Calculated properties

Si(100)-(2×1), with one H on each dimer atom, etch step (*Si)2SiF2 + HF(g) + H2O(g) → (*Si)SiF3 + *SiH + H2O(g) (HF breaking the Si-Si back bond, with H2O as the proton's relay; once the site has reacted with 1 HF), 1.18 nm² cell; transition-state theory on ωB97M-V//r2SCAN+rVV10 (remark: r2SCAN+rVV10 missed its lab check on barriers); log10 of the rate constant (s⁻¹) from the adsorbed state at 25 °C -12.4; log10 of the rate constant (s⁻¹) from the adsorbed state at 250 °C -2.4; log10 of the rate constant (s⁻¹) from the adsorbed state at 600 °C 2.8